[r2SCAN] orthorhombic Be3N2 (Pmma): density = 2.74 g/cm³, cohesive energy = 5.35 eV/atom [experiment: Be3N2 (α, cubic, Ia-3): density = 2.7 g/cm³ (theoretical density)]
[r2SCAN] tetragonal Cu2BeO4 (I41/amd): density = 5.00 g/cm³, cohesive energy = 4.44 eV/atom
[r2SCAN] tetragonal Ba2Nb2O5 (P4/mmm): density = 6.46 g/cm³, energy above competing phases = 56 meV/atom, cohesive energy = 6.31 eV/atom, states at Fermi level = 0.28 per eV per atom
[r2SCAN+U] orthorhombic TiGeMoO6 (Pna21): density = 5.61 g/cm³, energy above competing phases = 36 meV/atom
[r2SCAN+rVV10] ZnGaPO (P21): density = 4.75 g/cm³, cohesive energy = 3.77 eV/atom
[r2SCAN+rVV10] orthorhombic Ti2MnNiGe2 (Pmn21): density = 6.90 g/cm³, energy above competing phases = 58 meV/atom, cohesive energy = 5.01 eV/atom, states at Fermi level = 0.48 per eV per atom
[r2SCAN] tetragonal Ba3HfO5 (P4/nmm): density = 6.89 g/cm³, energy above competing phases = 11 meV/atom, cohesive energy = 6.23 eV/atom
[r2SCAN+rVV10] monoclinic Gd2PdAuSe5 (P21/m): density = 8.32 g/cm³, energy above competing phases = 74 meV/atom, cohesive energy = 4.61 eV/atom, states at Fermi level = 0.18 per eV per atom